Computed values

[r2SCAN meta-GGA] AgCrNi2 (P4/mmm, no. 123), at a pressure of 10 GPa: lowest Γ-point phonon frequency excluding acoustic modes (imaginary reported as negative) = 114.8 cm⁻¹